Simulation summary

A neutral Lu vacancy in Lu3Pd4 (space group R-3) (28-atom cell, Lu-rich) was studied in HSE06 (remark: doubtful: it includes the strain energy of another functional's geometry), where its formation energy equals 3.0 eV.
Within SevenNet-0 (machine-learned potential), a neutral interstitial O atom in Ba2Rh (space group #136) (supercell size: 24 atoms, chemical potential limit: Ba-rich) is found to have a formation energy of -3.9 eV.
A neutral vacancy on the Ga sublattice (site 3 of 3) in ordered In0.375Ga0.625N (space group #8) (vs. pure elements, 32 atoms/cell) was studied in r²SCAN+rVV10 (remark: doubtful: it includes the strain energy of another functional's geometry), where its formation energy equals 7.5 eV.
Within PET-OMAD-S (machine-learned potential), a neutral vacancy on the Ti sublattice (site 1 of 2) in ordered Hf0.2Zr0.4Ti0.4N (space group #107) (vs. pure elements, 50 atoms/cell) is found to have a formation energy of 2.8 eV.